Simulation summary

## monoclinic NdCuS₂(011) with an orthorhombic CuTe(001) overlayer
r2SCAN+rVV10 results
remark: this method failed a lab check: work of separation
work of separation: 0.34 J/m²